Simulation summary

When a freestanding (010)-oriented nonpolar Pbcn Hf0.5Zr0.5O2 thin film with a thickness of 5 cation layers (clean slab, Hf and Zr on alternating planes, indexed to a 4.9 × 5.7 × 5.2 Å bulk cell) is calculated with one-shot HSE06 on r2SCAN+rVV10 orbitals and geometries (remark: this method missed its lab check; the k-mesh can miss a band edge), the ionization energy from the bulk VBM at the surface with the higher vacuum level is 8.73 eV and the depth of the bulk valence band maximum below the lower of the two surface vacuum levels is 8.50 eV.

When an isolated slab with 6 metal-atom layers built from bulk ferroelectric Pca21 HfO2 in the (001) orientation (polar c direction, ε_∥ = -3% (biaxial), both faces bare, their signs taken from the polarization as cut) is calculated with one-shot HSE06 on r2SCAN+rVV10 orbitals and geometries (remark: not checked against measurements; the film left that phase as it relaxed, and what it became depends on the search; the k-mesh can miss a band edge), the ionization potential of the positively poled surface is 8.55 eV, the ionization energy of the negative polar surface is 8.56 eV, the electron affinity χ of the positively poled surface is 2.95 eV, the EA (negative polar face) is 2.96 eV and the calculated bandgap (counting any surface states) is 5.6 eV.

We ran r2SCAN+rVV10 on a freestanding (001)-oriented monoclinic ZrO2 (P21/c) thin film with a thickness of 6 cation layers (3 H2O(ads) per side per cell, cell area 27 Å²) (remark: the same calculation in HSE06 missed its lab check; some molecules are loosely bound and turn easily; sensitive to the arrangement of H; the k-mesh can miss a band edge) and found that its ionization energy from the bulk VBM at the surface with the higher vacuum level is 7.09 eV and its depth of the bulk valence band maximum below the lower of the two surface vacuum levels is 6.13 eV.